Computed values

[GFN1-xTB (tight binding)] orthorhombic Sn2Si5Ge7 (Imm2), 48% unlike-species pairs, Imm2 ordering: energy per atom referenced to the Imm2-ordered phase with 29% unlike pairs = -17.77 meV per atom
[PBE+D3] orthorhombic In7P5As2 (Imm2), 43% unlike-species pairs, Imm2 ordering: energy per atom referenced to the Imm2-ordered phase with 29% unlike pairs = 0.065 meV per atom